α-cristobalite SiO2(101) with 4.9 single silanols per nm², reaction O-WF5* + H2S → O-WF4(SH)* + HF (co-reactant's ligand exchange; following O-H* + WF6 → O-WF5* + HF; the grafted W is bonded to one O of the surface), 1.63 nm² cell
functional: HSE06-D3(BJ)//r2SCAN+rVV10
lowest unoccupied orbital energy of the slab on the vacuum scale after the step, once any gaseous product has left: -5.00 eV